With PET-OMat-S (machine-learned potential), we obtain for a Bi_Ag× center (site 2 of 2) in MgAg₆Bi (P6̄m2) (24-atom cell, from the pure elements) a ΔE_f of 0.30 eV.
With BLYP, we obtain for a Nᵢ× center in HfN (P6₃/mmc) (36-atom cell, N-rich) (remark: doubtful: it includes the strain energy of another functional's geometry) a ΔE_f of 3.66 eV.
With GGA-PBEsol, we obtain for a v_Ni× center (next to 4 Cr and 8 Ni) in CrNi₆Sb (P4/mmm) (32-atom cell, from the pure elements) a ΔE_f of 2.17 eV.
With r²SCAN+D3(BJ)-ATM, we obtain for a Cuᵢ× center in K₄CdBr₆ (R3̄c) (44-atom cell, from the pure elements) (remark: doubtful: it includes the strain energy of another functional's geometry) a ΔE_f of 3.00 eV.
Calculations on a Ti_Mo× center (next to 6 Mo and 2 Ti) in TiMo₈ (I4/mmm) (27-atom cell, Ti-rich) with r²SCAN+rVV10 yield a ΔE_f of -0.34 eV.
Calculations on a v_Pt× center in Mg₃Pt₂Au (P4/mmm) (54-atom cell, from the pure elements) with rMS-RPBEl (remark: doubtful: it includes the strain energy of another functional's geometry) yield a ΔE_f of 1.80 eV.
With HSE06, we obtain for a v_Pd× center (site 1 of 3) in Pd₃NiSe₆ (R3) (30-atom cell, from the pure elements) (remark: doubtful: it includes the strain energy of another functional's geometry) a ΔE_f of 1.66 eV.
With MACE-MPA-0 (machine-learned potential), we obtain for a neutral Ti vacancy (15-fold site) in Ti3GeN (Cmcm) (30-atom cell, from the pure elements) a ΔE_f of 2.86 eV.
With optB88-vdW, we obtain for a Hᵢ× center in NiCu₁₅ (P6̄m2) (48-atom cell, Cu-rich) (remark: doubtful: it includes the strain energy of another functional's geometry) a ΔE_f of 0.24 eV.
Calculations on a Pd_Pt× center (site 4 of 4) in Pt₉Pd₂Sb (P4/mmm) (24-atom cell, from the pure elements) with r²SCAN+D3(BJ)-ATM+SOC (remark: doubtful: it includes the strain energy of another functional's geometry) yield a ΔE_f of -0.27 eV.
With r²SCAN+SOC, we obtain for a Si_Pt× center in TiPtSi (Pnma) (24-atom cell, from the pure elements) (remark: doubtful: it includes the strain energy of another functional's geometry) a ΔE_f of 2.39 eV.
Calculations on a v_Cs× center (15-fold site) in Cs₂SbSnH (P1̄) (30-atom cell, from the pure elements) with GGA-PBEsol yield a ΔE_f of 1.70 eV.
With GGA-PBEsol, we obtain for a v_La× center in La₂Cr₂C₃ (C2/m) (28-atom cell, from the pure elements) a ΔE_f of 2.75 eV.
With MACE-MPA-0 (machine-learned potential), we obtain for an Y_Bi× center in Y₅Bi₄Te (I4/m) (30-atom cell, from the pure elements) a ΔE_f of 4.57 eV.
Calculations on a v_Te× center in Ge₂TeS₂ (Cc) (30-atom cell, from the pure elements) with SCAN+rVV10 (remark: doubtful: it includes the strain energy of another functional's geometry) yield a ΔE_f of 0.98 eV.
With MS-B86bl, we obtain for a v_Sr× center in SrScSb (P4/nmm) (24-atom cell, from the pure elements) (remark: doubtful: it includes the strain energy of another functional's geometry) a ΔE_f of 1.50 eV.